We ran r²SCAN+rVV10 on the reaction SiH4(g) → SiH3* + H* (dissociative adsorption; SiH3 goes to the Ge rest atom and H to the Ge adatom) at an adatom and the nearest rest atom (bare Ge and bare Ge) on clean Ge(111) 2×2 surface with Ge adatoms (1.66 nm² cell) and found that its TS distance between the Si and Ge atoms that become bonded is 2.65 Å, its TS distance between the H and Ge atoms that become bonded is 1.90 Å, its TS bond length of the Si–H bond that is cleaved is 1.74 Å and its lower bound on the imaginary frequency of the transition state is 309 cm^-1.

When the reaction Si2H6(g) → Si2H5* + H* (dissociative adsorption; Si2H5 goes to the Ge atom and H to the Si atom) at neighbouring atoms of two dimers in one row (bare Si and bare Ge) on clean Si(001)-(2×1) surface (2.36 nm² cell) is calculated with r²SCAN+rVV10, the TS distance between the Si and Ge atoms that become bonded is 2.86 Å, the TS distance between the H and Si atoms that become bonded is 1.69 Å, the TS bond length of the Si–H bond that is cleaved is 1.77 Å and the lower bound on the imaginary frequency of the transition state is 161 cm^-1.